Simulation summary

Task: estimate the r2SCAN+rVV10 result for PtHf₂SSe₅ (P3m1) (at 4 GPa).
Answer: average DOS within approximately ±0.2 eV of the Fermi level 0.059 states/eV per atom

Task: estimate the GGA-PBEsol result for BiLi₂RbBrCl₅ (P1).
Answer: B_0 14 GPa

Q: What does BLYP give for SrScInO4 (Cmc21) (remark: doubtful: it includes the strain energy of another functional's geometry)?
A: The heat of formation is -2.71 eV per atom.

Q: What does GGA-PBEsol give for InYN₂ (I4₁/amd)?
A: The lowest optical phonon frequency at Γ (imaginary shown as negative) is 119.2 cm^-1, the average electronic part of the relative permittivity is 9.383, the average linear CTE at room temperature is 9.920 ppm/K, the linear thermal expansion coefficient perpendicular to the c axis at room temperature is 11.37 ppm/K, the linear thermal expansivity along c at room temperature is 7.019 ppm/K and the Grüneisen parameter at room temperature is 1.936.

Task: estimate the HSE result for magnesium telluride (MgTe) (R3m) (at 2 GPa).
Answer: calculated bandgap energy 3.52 eV
In experiments on MgTe (phase not stated) at ambient pressure, the band gap is 3.6 eV.

Q: What does GGA-PBEsol give for YLa₃O (Pm3̄m) (remark: without LO-TO splitting)?
A: The ω_max(Γ) is 292 cm^-1.

Task: estimate the HSE result for Sr2SnPbSi (Pm).
Answer: heat of formation -0.41 eV per atom

Q: What does vdW-DF3-opt2 give for PtRu (P4/mmm) (+5.4% shear strain between [100] and [001]) (remark: without LO-TO splitting)?
A: The ω_max(Γ) is 225 cm^-1.

Q: What does GGA-PBEsol give for CrV₃Ti₂ (R3̄m)?
A: The lowest optical phonon frequency at Γ (imaginary shown as negative) is 151.2 cm^-1.

Q: What does GGA-PBEsol give for Cu₂Ni (I4/mmm) (-1.6% uniaxial strain along [110])?
A: The volume is 10.9 Å³/atom.

Task: estimate the GGA-PBEsol result for Cu₃Ti₂Ca (P4/mmm) (remark: without LO-TO splitting).
Answer: ω_max(Γ) 226 cm^-1

Task: estimate the GGA-PBEsol result for ordered Cs₀.₅Rb₀.₅HS (Pm) (+0.75% biaxial strain in the (100) plane).
Answer: lowest optical phonon frequency at Γ (imaginary shown as negative) 21.54 cm^-1